monoclinic hafnium dioxide (P2₁/c, no. 14), N–Ti complex (N_O–Ti_Hf), charge 0, spin 1/2, on the O site with 3 Hf at a mean 2.08 Å, about C1 symmetry, nucleus: O with 3 Hf at 2.13 to 2.22 Å and 1 Ti at 2.29 Å, 2.89 Å from the atom with the most spin
functional: HSE06 hybrid DFT
remark: this charge is never the stable one
isotropic hyperfine interaction with the oxygen-17 nucleus: -7.91 MHz
¹⁷O anisotropic HFCC A_aniso (A∥ = A_iso + 2A_aniso): -3.02 MHz
¹⁷O NQCC: -1.29 MHz
η_Q: 0.53
Voronoi spin population of the atom: 0.018 electrons
s-orbital spin population in the atom's PAW sphere: 0.001 electrons